{"compound": "AlMe2Cl adsorbed on Si(111), with one CH3 on each top Si atom", "system": "coverage 0.87 per nm², intact", "method": "r2SCAN+rVV10", "deformation energy of the surface [eV]": 0.01, "ΔE_def of the adsorbate [eV]": 0.05, "interaction energy between the deformed adsorbate and the deformed surface [eV]": -0.54, "nonlocal vdW term of the adsorption energy [eV]": -0.26}
{"compound": "TiI4 on partially silylated alpha-cristobalite SiO2(101) with 2.4 OSiMe3 and 2.4 OH per nm²", "system": "adsorbed without dissociation, 0.61/nm²", "method": "r2SCAN+rVV10", "remark": "distant slab atoms move, so it may depend on the cell's size; one of several forms of this termination", "deformation energy of the surface [eV]": 0.05, "ΔE_def of the adsorbate [eV]": 0.00, "interaction energy between the deformed adsorbate and the deformed surface [eV]": -0.59, "nonlocal vdW term of the adsorption energy [eV]": -0.48, "adsorption ΔZPE [eV]": 0.01, "highest-frequency harmonic mode of the adsorbate [1/cm]": 332}
{"compound": "adsorption structure of XeF2 on bare, non-hydroxylated m-HfO2(-111)", "system": "adsorbed without dissociation, 0.76/nm²", "method": "r2SCAN+rVV10", "remark": "at best metastable, as a reacted form is lower in r2SCAN+rVV10", "deformation energy of the surface [eV]": 0.22, "ΔE_def of the adsorbate [eV]": 0.10, "interaction energy between the deformed adsorbate and the deformed surface [eV]": -1.30, "nonlocal vdW term of the adsorption energy [eV]": -0.27, "adsorption ΔZPE [eV]": 0.02, "highest-frequency harmonic mode of the adsorbate [1/cm]": 553}